DFT results

Y2Ga4AlInN8 (Amm2) by GGA-PBEsol => calculated E_g (direct) 1.585 eV